Simulation summary

When Cl₆InSeTl (I4̄) (under uniaxial strain of -1.6% in the [001] direction) is calculated with r2SCAN (remark: without LO-TO splitting), the highest optical phonon frequency at Γ is 291 cm-1.